DFT results

## BaZn₃Ga in I4mm
AM05 results
E_f: -0.23 eV/atom